Calculations on orthorhombic silver niobate (Pbcm, no. 57) with r2SCAN meta-GGA yield a magnetization M of 0.00 μB per atom.